DFT results

PET-OMat-S (machine-learned potential) predicts that Pd6Au5In (Immm, no. 71) has an atomic volume of 16.8 Å3/atom.
PBEsol predicts that the (100) surface of Cs2ReFBr5 (I4mm) (14.9 Å film) (remark: not the ground state) has a γ_surf of 0.09 J m⁻².
r2SCAN gives a neutral missing nickel atom in Sc2NiGa (P4/mmm, no. 123) (32-atom simulation cell, with respect to the elemental phases) a defect formation energy of 1.28 eV.
r2SCAN gives Cu3AgSn2S4Se2 (P1, no. 1) a formation energy of -0.37 eV atom⁻¹.
PBEsol gives Fe substituting for Al (14-fold site) in RhPtNiAl3 (P4mm) (16.7% Fe) an a of 2.918 Å, a c-axis length of 9.159 Å, a ⟨d_NN⟩ (dopant site, 14-fold coordination) of 2.692 Å and a volume change per atom of -0.604 %.
r²SCAN+D3(BJ) predicts that a neutral P-on-In antisite (next to 3 P and 1 Sb) in In2GaPSb2 (P3m1) (24-atom cell, from the pure elements) has a defect formation energy of 2.62 eV.
HSE06 predicts that the YIrPtSi2(100) surface (P4/nmm, no. 129) (8.2 Å thick) has a WF of 4.47 eV.
PBEsol predicts that Ba3LaRuZnO8 (Amm2, no. 38) has an atomic volume of 15.0 Å3/atom.
N12 predicts that sulfur incorporated on the chlorine sublattice (site 2 of 2) in Rb4AuICl2 (P2/m, no. 10) (substitution level 1/8) has a total spin moment m_s of the cell of 1.003 μB.
MACE-MPA-0 (machine-learned potential) predicts that the TiCuSn4(101) surface (P4/mcc, no. 124) (4.2 Å thick) has a γ_surf of 0.62 J m⁻².
PBEsol gives La substituting for Y (next to 7 Pd) in Y4Pd3Cu (Pmm2) (1 in 16) a substitutional energy of 0.31 eV.
PBEsol+DMFT gives VWGe4 (P4/mmm) a largest long-lived d-shell local moment in the paramagnetic state of 0.271 μB, a largest instantaneous d-electron local moment of 1.876 μB and a mass enhancement m*/m of 1.160.